Calculated properties

Calculations on the reaction O-H* + MoO2Cl2 → O-MoO2Cl* + HCl on HfO2(-111) (monoclinic, hydroxylated, terminal OH 2.3/nm², bridging OH 2.3/nm²) (surface cell area 1.31 nm²) with r2SCAN+rVV10 (remark: not checked against measurements) yield a reaction energy with the products still adsorbed, referenced to the separated reactants of -2.33 eV, a reaction energy between isolated reactants and isolated products of -1.82 eV and a byproduct desorption energy, E_des of 0.51 eV.
With ωB97M-V//ωB97X-D3(BJ), we obtain for the gas-phase dissociative ionization e⁻ + HfCl3(NH2) → HfCl2(NH2)⁺ + Cl + 2 e⁻ (remark: not checked against measurements) a thermochemical onset at 0 K of 12.37 eV.